DFT results

1. Cs2PtSe2 (Immm, #71): r2SCAN+rVV10 hole eff. mass (b direction) 0.92 m_e, hole effective mass along [100] 0.92 m_e, hole eff. mass (c direction) 1.7 m_e
2. Cd2OS (Cm, #8): r²SCAN hole eff. mass (b direction) 0.33 m_e, hole eff. mass (4° from ab-plane normal) 3.8 m_e, hole eff. mass (4° from a) 17 m_e
3. KTl4Cl5 (Immm): r2SCAN+rVV10 hole eff. mass (b direction) 0.45 m_e, hole effective mass along [100] 0.77 m_e, hole eff. mass (c direction) 6.0 m_e
4. BaYAuTe3 (P21/m): r2SCAN+rVV10 hole eff. mass (b direction) 0.22 m_e, hole effective mass at 17° from the normal to the bc plane 1.1 m_e, m* of holes at 17° from the c-axis 3.4 m_e
5. Cs3NdSm2Te6 (C2/m, #12): r2SCAN+rVV10 hole eff. mass (b direction) 0.39 m_e, hole effective mass along [100] 0.39 m_e, effective hole mass along the ab-plane normal 2.5 m_e
6. KHI (R3m, #160): r2SCAN+rVV10 effective hole mass parallel to the ab plane 2.1 m_e, hole eff. mass (c direction) 2.7 m_e
7. NaLiTiS3 (P21/m, #11): r²SCAN hole eff. mass (b direction) 0.55 m_e, hole eff. mass (8° from ab-plane normal) 0.77 m_e, hole eff. mass (8° from a) 3.0 m_e
8. Ba4Cr2WMoO12 (R-3m, #166): r2SCAN+U effective hole mass parallel to the ab plane 1.6 m_e
9. KNa2CuH4 (I-4, #82): r²SCAN effective hole mass parallel to the ab plane 4.8 m_e, hole eff. mass (c direction) 0.61 m_e
10. Na4Cr2O8·3H2O (Fdd2): r²SCAN hole effective mass along [100] 9.6 m_e, hole eff. mass (c direction) 17 m_e
11. Ba2NiH6 (Cmce, #64): r²SCAN hole eff. mass (c direction) 0.98 m_e, hole eff. mass (b direction) 0.98 m_e
12. SrCa4S5 (C2/m, #12): r²SCAN hole effective mass at 14° from [101] 0.90 m_e, hole eff. mass (b direction) 0.91 m_e, hole effective mass at 6° from [10−1] 0.92 m_e
13. CaRuBO5 (C2/c, #15): r²SCAN hole effective mass at 13° from [101] 1.3 m_e, hole effective mass at 8° from [10−1] 1.6 m_e, hole eff. mass (b direction) 2.2 m_e
14. CPONCl2 (P21/c): r2SCAN+rVV10 m* of holes at 10° from the c-axis 1.7 m_e, hole eff. mass (b direction) 2.1 m_e, hole effective mass at 10° from the normal to the bc plane 8.5 m_e
15. RbPuH2Br8 (P-1, #2): r2SCAN+rVV10 hole effective mass at 4° from [111] 1.8 m_e, hole effective mass at 9° from [1−11] 8.6 m_e, hole effective mass at 11° from [10−1] 26 m_e
16. Li4BeF6 (Cc, #9): r²SCAN hole eff. mass (5° from a) 8.2 m_e, hole eff. mass (b direction) 10 m_e, hole eff. mass (5° from ab-plane normal) 42 m_e
17. Pb2CdNpO6 (P21/c, #14): r²SCAN hole eff. mass (b direction) 43 m_e
18. Ba4BiAsI2 (P2/m, #10): r2SCAN+rVV10 hole eff. mass (b direction) 0.45 m_e, m*_h (∥ [101]) 2.2 m_e
19. C20H16N2O8 (P-1, #2): r2SCAN+rVV10 hole effective mass along [100] 4.1 m_e, hole effective mass m_h* at 5° from the b* axis 42 m_e
20. CsRb3Ag2Sb2 (Pm, #6): r2SCAN+rVV10 hole effective mass at 8° from [101] 2.7 m_e, hole eff. mass (b direction) 3.5 m_e, hole effective mass at 3° from [10−1] 6.0 m_e
21. Hg3PI3 (Pm, #6): r2SCAN+rVV10 hole eff. mass (b direction) 0.80 m_e, m* of holes at 7° from the c-axis 1.4 m_e, hole effective mass at 7° from the normal to the bc plane 3.8 m_e
22. LaCuW2O8 (P-1, #2): r²SCAN hole effective mass at 22° from the b axis 2.2 m_e, hole eff. mass (21° from a) 5.6 m_e
23. Er2Cu(SO4)2(TeO3)2 (P-1, #2): r²SCAN hole effective mass at 2° from [10−1] 28 m_e
24. orthorhombic NaOH: r2SCAN+rVV10 hole eff. mass (c direction) 0.94 m_e, hole effective mass along [100] 5.8 m_e, hole eff. mass (b direction) 6.4 m_e